PBEsol on HSE06 geometries predicts that a defect pair of oxygen incorporated on the nitrogen sublattice and a gallium vacancy defect in GaN (charge 0, spin 1, about Cs symmetry, nucleus: Ga with 4 N at 1.88 to 1.99 Å, 4.68 Å from the atom with the most spin) (remark: the ground state is unsure) has a ⁶⁹Ga quadrupolar coupling constant CQ of -20.4 MHz and a N↑ − N↓ in the atom's Voronoi cell of 0.003 electrons.